Computed values

When the gas-phase reaction SiF(OH)3 → SiF(OH)2 + OH is calculated with a collision-limit estimate on ωB97M(2)//PBE0-D3(BJ) (remark: not checked against measurements), the upper bound on log10(k∞/s⁻¹) at 200 °C is -45.0, the upper bound on log10(k∞/s⁻¹) at 300 °C is -33.9 and the upper bound on log10(k∞/s⁻¹) at 400 °C is -26.2. We ran a collision-limit estimate on CCSD(T)//PBE0-D3(BJ) on the gas-phase reaction HfCl2(NMe2)2 → HfCl2(NMe2) + NMe2 (remark: not checked against measurements) and found that its upper bound on log10(k∞/s⁻¹) at 200 °C is -25.3, its upper bound on log10(k∞/s⁻¹) at 300 °C is -17.5 and its upper bound on log10(k∞/s⁻¹) at 400 °C is -12.1. We ran a collision-limit estimate on ωB97M-V//PBE0-D3(BJ) on the gas-phase reaction Y(allyl)3 → Y(allyl)2 + allyl (remark: not checked against measurements) and found that its upper bound on log10(k∞/s⁻¹) at 200 °C is -14.8, its upper bound on log10(k∞/s⁻¹) at 300 °C is -8.7 and its upper bound on log10(k∞/s⁻¹) at 400 °C is -4.5. When the gas-phase reaction Al(iBu)3 → Al(iBu)2 + iBu is calculated with a collision-limit estimate on ωB97M-V//PBE0-D3(BJ) (remark: not checked against measurements), the upper bound on log10(k∞/s⁻¹) at 200 °C is -16.5, the upper bound on log10(k∞/s⁻¹) at 300 °C is -9.9 and the upper bound on log10(k∞/s⁻¹) at 400 °C is -5.2. When the gas-phase reaction Zr(NMe2)3(Me-amd) → Zr(NMe2)3 + Me-amd (Me-amd: N,N'-dimethylacetamidinato) is calculated with a collision-limit estimate on PBE0-D3(BJ) (remark: not checked against measurements), the upper bound on log10(k∞/s⁻¹) at 200 °C is -27.3, the upper bound on log10(k∞/s⁻¹) at 300 °C is -19.1 and the upper bound on log10(k∞/s⁻¹) at 400 °C is -13.3. When the gas-phase reaction ZnMe(vinyl) → ZnMe + vinyl is calculated with a collision-limit estimate on ωB97M-V//PBE0-D3(BJ) (remark: not checked against measurements), the upper bound on log10(k∞/s⁻¹) at 200 °C is -19.4, the upper bound on log10(k∞/s⁻¹) at 300 °C is -12.8 and the upper bound on log10(k∞/s⁻¹) at 400 °C is -8.2. When the gas-phase reaction HfCp(NMe2)3 → Hf(NMe2)3 + Cp is calculated with a collision-limit estimate on r2SCAN-D4//PBE0-D3(BJ) (remark: not checked against measurements), the upper bound on log10(k∞/s⁻¹) at 200 °C is -23.0, the upper bound on log10(k∞/s⁻¹) at 300 °C is -15.5 and the upper bound on log10(k∞/s⁻¹) at 400 °C is -10.2. When the gas-phase reaction Si(OiPr)4 → Si(OiPr)3 + OiPr is calculated with a collision-limit estimate on PBE0-D3(BJ) (remark: not checked against measurements), the upper bound on log10(k∞/s⁻¹) at 200 °C is -34.2, the upper bound on log10(k∞/s⁻¹) at 300 °C is -24.5 and the upper bound on log10(k∞/s⁻¹) at 400 °C is -17.6. We ran a collision-limit estimate on CCSD(T)//PBE0-D3(BJ) on the gas-phase reaction GeCl3(NH2) → GeCl3 + NH2 (remark: not checked against measurements) and found that its upper bound on log10(k∞/s⁻¹) at 200 °C is -21.2, its upper bound on log10(k∞/s⁻¹) at 300 °C is -14.4 and its upper bound on log10(k∞/s⁻¹) at 400 °C is -9.6. When the gas-phase reaction TeClI → TeCl + I is calculated with a collision-limit estimate on PBE0-D3(BJ) (remark: not checked against measurements; spin-orbit coupling is treated only roughly), the upper bound on log10(k∞/s⁻¹) at 200 °C is -2.6, the upper bound on log10(k∞/s⁻¹) at 300 °C is 0.5 and the upper bound on log10(k∞/s⁻¹) at 400 °C is 2.7. When the gas-phase reaction MnCp(CO)2(PH3) → MnCp(CO)2 + PH3 is calculated with a collision-limit estimate on r2SCAN-D4//PBE0-D3(BJ) (remark: not checked against measurements; a ground state's spin is unsure), the upper bound on log10(k∞/s⁻¹) at 200 °C is 0.3, the upper bound on log10(k∞/s⁻¹) at 300 °C is 3.6 and the upper bound on log10(k∞/s⁻¹) at 400 °C is 5.8. When the gas-phase reaction HfCl3(O2CH) → HfCl3 + O2CH is calculated with a collision-limit estimate on PBE0-D3(BJ) (remark: not checked against measurements), the upper bound on log10(k∞/s⁻¹) at 200 °C is -37.6, the upper bound on log10(k∞/s⁻¹) at 300 °C is -27.7 and the upper bound on log10(k∞/s⁻¹) at 400 °C is -20.8. When the gas-phase reaction Ge(NEtMe)2 → Ge(NEtMe) + NEtMe is calculated with a collision-limit estimate on CCSD(T)//PBE0-D3(BJ) (remark: not checked against measurements), the upper bound on log10(k∞/s⁻¹) at 200 °C is -11.0, the upper bound on log10(k∞/s⁻¹) at 300 °C is -5.5 and the upper bound on log10(k∞/s⁻¹) at 400 °C is -1.6. We ran a collision-limit estimate on r2SCAN-D4//PBE0-D3(BJ) on the gas-phase reaction Hf(MeCp)I3 → Hf(MeCp)I2 + I (remark: not checked against measurements) and found that its upper bound on log10(k∞/s⁻¹) at 200 °C is -19.1, its upper bound on log10(k∞/s⁻¹) at 300 °C is -12.7 and its upper bound on log10(k∞/s⁻¹) at 400 °C is -8.2. When the gas-phase reaction Ni(dmamp)2 → Ni(dmamp) + dmamp (dmamp: 1-dimethylamino-2-methyl-2-propoxo) is calculated with a collision-limit estimate on r2SCAN-D4//PBE0-D3(BJ) (remark: not checked against measurements; a ground state's spin is unsure; the program warned about an electronic state), the upper bound on log10(k∞/s⁻¹) at 200 °C is -24.8, the upper bound on log10(k∞/s⁻¹) at 300 °C is -16.5 and the upper bound on log10(k∞/s⁻¹) at 400 °C is -10.6. We ran a collision-limit estimate on ωB97M-V//PBE0-D3(BJ) on the gas-phase reaction [Ga(OH)3]2 → 2 Ga(OH)3 (remark: not checked against measurements) and found that its upper bound on log10(k∞/s⁻¹) at 200 °C is -1.9, its upper bound on log10(k∞/s⁻¹) at 300 °C is 1.5 and its upper bound on log10(k∞/s⁻¹) at 400 °C is 3.9. We ran a collision-limit estimate on ωB97M-V//PBE0-D3(BJ) on the gas-phase reaction Ga(SMe)3 → Ga(SMe)2 + SMe (remark: not checked against measurements) and found that its upper bound on log10(k∞/s⁻¹) at 200 °C is -16.2, its upper bound on log10(k∞/s⁻¹) at 300 °C is -10.0 and its upper bound on log10(k∞/s⁻¹) at 400 °C is -5.6. We ran a collision-limit estimate on CCSD(T)//PBE0-D3(BJ) on the gas-phase reaction TaF4I → TaF3I + F (remark: not checked against measurements) and found that its upper bound on log10(k∞/s⁻¹) at 200 °C is -45.1, its upper bound on log10(k∞/s⁻¹) at 300 °C is -34.1 and its upper bound on log10(k∞/s⁻¹) at 400 °C is -26.4. We ran a collision-limit estimate on r2SCAN-D4//PBE0-D3(BJ) on the gas-phase reaction ZrBr → Zr + Br (remark: not checked against measurements; spin-orbit coupling is treated only roughly; a ground state's spin is unsure) and found that its upper bound on log10(k∞/s⁻¹) at 200 °C is -33.3, its upper bound on log10(k∞/s⁻¹) at 300 °C is -25.0 and its upper bound on log10(k∞/s⁻¹) at 400 °C is -19.1. When the gas-phase reaction [Ga(OEt)3]2 → 2 Ga(OEt)3 is calculated with a collision-limit estimate on ωB97M-V//PBE0-D3(BJ) (remark: not checked against measurements), the upper bound on log10(k∞/s⁻¹) at 200 °C is -3.6, the upper bound on log10(k∞/s⁻¹) at 300 °C is 0.5 and the upper bound on log10(k∞/s⁻¹) at 400 °C is 3.3. When the gas-phase reaction GeMe3(GeH3) → GeMe3 + GeH3 is calculated with a collision-limit estimate on CCSD(T)//PBE0-D3(BJ) (remark: not checked against measurements), the upper bound on log10(k∞/s⁻¹) at 200 °C is -14.9, the upper bound on log10(k∞/s⁻¹) at 300 °C is -9.1 and the upper bound on log10(k∞/s⁻¹) at 400 °C is -5.0. When the gas-phase reaction Ru(tfac)2 → Ru(tfac) + tfac (tfac: trifluoroacetylacetonato) is calculated with a collision-limit estimate on ωB97M(2)//PBE0-D3(BJ) (remark: not checked against measurements; a ground state's spin is unsure), the upper bound on log10(k∞/s⁻¹) at 200 °C is -28.4, the upper bound on log10(k∞/s⁻¹) at 300 °C is -19.7 and the upper bound on log10(k∞/s⁻¹) at 400 °C is -13.5. We ran a collision-limit estimate on ωB97M(2)//PBE0-D3(BJ) on the gas-phase reaction Ni(CO)3(NCMe) → Ni(CO)2(NCMe) + CO (NCMe: acetonitrile) (remark: not checked against measurements) and found that its upper bound on log10(k∞/s⁻¹) at 200 °C is 3.2, its upper bound on log10(k∞/s⁻¹) at 300 °C is 5.8 and its upper bound on log10(k∞/s⁻¹) at 400 °C is 7.7. When the gas-phase reaction Ta(NEt)Et3 → Ta(NEt)Et2 + Et is calculated with a collision-limit estimate on ωB97M(2)//PBE0-D3(BJ) (remark: not checked against measurements), the upper bound on log10(k∞/s⁻¹) at 200 °C is -15.1, the upper bound on log10(k∞/s⁻¹) at 300 °C is -9.1 and the upper bound on log10(k∞/s⁻¹) at 400 °C is -4.8. We ran a collision-limit estimate on CCSD(T)//PBE0-D3(BJ) on the gas-phase reaction ZrMe → Zr + Me (remark: not checked against measurements; a ground state's spin is unsure; spin-orbit coupling is treated only roughly) and found that its upper bound on log10(k∞/s⁻¹) at 200 °C is -11.7, its upper bound on log10(k∞/s⁻¹) at 300 °C is -7.0 and its upper bound on log10(k∞/s⁻¹) at 400 °C is -3.6. We ran a collision-limit estimate on ωB97M(2)//PBE0-D3(BJ) on the gas-phase reaction In(nacnac) → In + nacnac (nacnac: N,N'-dimethyl-2,4-pentanediiminato) (remark: not checked against measurements; spin-orbit coupling is treated only roughly) and found that its upper bound on log10(k∞/s⁻¹) at 200 °C is -19.3, its upper bound on log10(k∞/s⁻¹) at 300 °C is -12.9 and its upper bound on log10(k∞/s⁻¹) at 400 °C is -8.4. When the gas-phase reaction GeCl2(PMe3) → GeCl2 + PMe3 is calculated with a collision-limit estimate on r2SCAN-D4//PBE0-D3(BJ) (remark: not checked against measurements), the upper bound on log10(k∞/s⁻¹) at 200 °C is 5.2, the upper bound on log10(k∞/s⁻¹) at 300 °C is 7.4 and the upper bound on log10(k∞/s⁻¹) at 400 °C is 9.0. We ran a collision-limit estimate on PBE0-D3(BJ) on the gas-phase reaction W(CO)5(NCMe) → W(CO)4(NCMe) + CO (NCMe: acetonitrile) (remark: not checked against measurements) and found that its upper bound on log10(k∞/s⁻¹) at 200 °C is -1.2, its upper bound on log10(k∞/s⁻¹) at 300 °C is 2.4 and its upper bound on log10(k∞/s⁻¹) at 400 °C is 4.9. When the gas-phase reaction TiCl3(SH) → TiCl3 + SH is calculated with a collision-limit estimate on ωB97M-V//PBE0-D3(BJ) (remark: not checked against measurements; unsure, as CCSD(T) disagrees), the upper bound on log10(k∞/s⁻¹) at 200 °C is -10.0, the upper bound on log10(k∞/s⁻¹) at 300 °C is -5.3 and the upper bound on log10(k∞/s⁻¹) at 400 °C is -2.0. When the gas-phase reaction Bi(SiMe3)Cl2 → BiCl2 + SiMe3 is calculated with a collision-limit estimate on ωB97M-V//PBE0-D3(BJ) (remark: not checked against measurements), the upper bound on log10(k∞/s⁻¹) at 200 °C is -6.3, the upper bound on log10(k∞/s⁻¹) at 300 °C is -1.9 and the upper bound on log10(k∞/s⁻¹) at 400 °C is 1.2. When the gas-phase reaction RhCp(CO)(py) → RhCp(py) + CO (py: pyridine) is calculated with a collision-limit estimate on CCSD(T)//PBE0-D3(BJ) (remark: not checked against measurements), the upper bound on log10(k∞/s⁻¹) at 200 °C is 5.1, the upper bound on log10(k∞/s⁻¹) at 300 °C is 7.3 and the upper bound on log10(k∞/s⁻¹) at 400 °C is 8.8. When the gas-phase reaction PMe2(SiMe3) → PMe2 + SiMe3 is calculated with a collision-limit estimate on ωB97M(2)//PBE0-D3(BJ) (remark: not checked against measurements), the upper bound on log10(k∞/s⁻¹) at 200 °C is -14.4, the upper bound on log10(k∞/s⁻¹) at 300 °C is -8.5 and the upper bound on log10(k∞/s⁻¹) at 400 °C is -4.5.